DFT results

| compound | symmetry | functional | mean atomic volume [Å³ per atom] |
|---|---|---|---|
| Ru₃Ti₃Rb₂Te₆ | P-6, No. 174 | r²SCAN | 28.0 |